Computed values

Ag$_2$BeSe$_3$SiTe [P1] by HSE06 -> median of the optical transition energies 5.921 eV, ΔH$_{mix}$ relative to BeAg$_2$SiTe$_4$ (I-4) and BeAg$_2$SiSe$_4$ (I-4) 10.35 meV/atom
cubic AsB by LAK -> median of the optical transition energies 6.217 eV
Al$_2$BiGa$_4$N$_8$Sc [Pm] by HSE12 -> median of the optical transition energies 7.242 eV
MgP$_4$ [P2$_1$/c] by r²SCAN+rVV10 -> median of the optical transition energies 4.834 eV